DFT results

rock-salt CdS (space group Fm-3m) by PBEsol on HSE06 bands + spin-orbit coupling -> directionally averaged electron mobility at 300 K 200.3 cm² V⁻¹ s⁻¹; vs experiment: CdS (P63mc): electron mobility = 0.03 m²/(V s) (300 K, drift mobility, intrinsic)
AlBN2 (space group P-4m2), +3% isotropic strain within the (001) plane by PBEsol on HSE06 bands + spin-orbit coupling -> directionally averaged electron mobility at 300 K 488.8 cm² V⁻¹ s⁻¹, electron mobility (strain-plane average, 300 K) 565.5 cm² V⁻¹ s⁻¹, out-of-plane component of the electron mobility μn under in-plane strain (300 K) 335.5 cm² V⁻¹ s⁻¹, one-third of the trace of the hole mobility tensor at 300 K 48.39 cm² V⁻¹ s⁻¹, mean mobility of holes parallel to the strained plane at 300 K 51.43 cm² V⁻¹ s⁻¹, μh,⊥ (⊥ to strained plane, T = 300 K) 42.30 cm² V⁻¹ s⁻¹
sphalerite (ZnS) by PBEsol on HSE06 bands + spin-orbit coupling -> directionally averaged electron mobility at 300 K 456.0 cm² V⁻¹ s⁻¹, one-third of the trace of the hole mobility tensor at 300 K 47.95 cm² V⁻¹ s⁻¹; vs experiment: electron mobility = 0.014 m²/(V s) (zincblende, 293 K), hole mobility = 0.001 m²/(V s), or 10 cm²/(V s) (cubic, 298 K)
zinc blende AlAs, +2.25% uniaxial strain parallel to [111] by PBEsol on HSE06 bands + spin-orbit coupling -> directionally averaged electron mobility at 300 K 404.6 cm² V⁻¹ s⁻¹, electron mobility along the stress direction at 300 K 475.8 cm² V⁻¹ s⁻¹, mean electron mobility transverse to the applied stress at 300 K 369.0 cm² V⁻¹ s⁻¹, one-third of the trace of the hole mobility tensor at 300 K 297.8 cm² V⁻¹ s⁻¹, μh along the stress axis at 300 K 95.49 cm² V⁻¹ s⁻¹, mean hole mobility transverse to the applied stress at 300 K 399.0 cm² V⁻¹ s⁻¹; vs experiment: unstrained AlAs (cubic, F-43m): electron mobility = 180 cm²/(V s) (300 K); unstrained AlAs (zincblende, F-43m): hole mobility = 100 cm²/(V s)